Simulation summary

We ran transition-state theory on optB88-vdW//r2SCAN+rVV10 (no better than guessing on published processes) on the initial uptake of (cyclopentadienyl)tris(dimethylamido)hafnium after the inhibitor trimethylamine (100 Pa; a full layer wherever it stays) on clean ruthenium (0001) versus OH-terminated amorphous HfO₂ (6.7 OH/nm²) (precursor partial pressure 10 Pa) (remark: r2SCAN+rVV10 missed its lab check on sticking probabilities; first steps on ideal surfaces, not a film's selectivity; one patch of a glass that a learned potential made; this approach missed its lab check on selectivity; uptake on Ru(0001) may be too high) and found that its decadic logarithm of the uptake rate ratio r(Ru(0001))/r(HfO₂) at 150 °C is -15.4, its decadic logarithm of the uptake rate ratio r(Ru(0001))/r(HfO₂) at 250 °C is -14.6 and its decadic logarithm of the uptake rate ratio r(Ru(0001))/r(HfO₂) at 350 °C is -13.9.